r2SCAN run on amorphous multicomponent oxide with In, Ga and Zn cations in a mole ratio of 1:1:2, Ga atom (bonded to 4 O; 3.23 Å from the defect) at interstitial H (charge +1; as a hydroxyl; nearest metals In at 2.5 Å, Zn at 2.5 Å, In at 2.7 Å, In at 2.7 Å and Zn at 2.7 Å) (remark: not checked against measurements; a learned potential made the glass; without the cell's charged background, about 0.2 eV higher per unit of positive charge; with the core hole its sign may differ) finished: initial-state Ga 1s binding-energy shift (relative to its element's mean in the defect-free film) = 0.08 eV, initial-state Ga 1s binding-energy shift (relative to the same atom without the defect) = 0.19 eV
r2SCAN run on amorphous multicomponent oxide with In, Ga and Zn cations in a mole ratio of 2:2:1, Ga atom (bonded to 4 O; 2.78 Å from the defect) at interstitial H (charge -1; as H on metal; nearest metals In at 1.8 Å, In at 2.0 Å, Ga at 2.8 Å, In at 3.1 Å and Zn at 3.2 Å) (remark: not checked against measurements; a learned potential made the glass; usually not the lowest form at this charge; without the cell's charged background, about 0.2 eV higher per unit of positive charge; with the core hole its sign may differ) finished: initial-state Ga 1s binding-energy shift (relative to its element's mean in the defect-free film) = 0.52 eV, initial-state Ga 1s binding-energy shift (relative to the same atom without the defect) = 0.06 eV
r2SCAN run on amorphous Ga-Zn oxide (Ga:Zn = 5:1), Ga atom (bonded to 5 O; to 4 O without the defect; 2.76 Å from the defect) at interstitial H (charge +1; as a hydroxyl; nearest metals Ga at 2.5 Å, Zn at 2.6 Å, Ga at 2.8 Å, Ga at 3.4 Å and Zn at 3.5 Å) (remark: not checked against measurements; a learned potential made the glass; includes a lasting rearrangement of the glass; without the cell's charged background, about 0.2 eV higher per unit of positive charge; with the core hole its sign may differ) finished: initial-state Ga 1s binding-energy shift (relative to its element's mean in the defect-free film) = 0.12 eV, initial-state Ga 1s binding-energy shift (relative to the same atom without the defect) = 0.14 eV
r2SCAN run on amorphous gallium-zinc oxide (1:2 Ga:Zn), Ga atom (bonded to 4 O; 3.45 Å from the defect) at interstitial H (charge -1; as H on metal; nearest metals Ga at 1.6 Å, Zn at 1.8 Å, Zn at 2.8 Å, Ga at 2.9 Å and Ga at 2.9 Å) (remark: not checked against measurements; a learned potential made the glass; usually not the lowest form at this charge; without the cell's charged background, about 0.2 eV higher per unit of positive charge; with the core hole its sign may differ) finished: initial-state Ga 1s binding-energy shift (relative to its element's mean in the defect-free film) = -0.23 eV, initial-state Ga 1s binding-energy shift (relative to the same atom without the defect) = -0.15 eV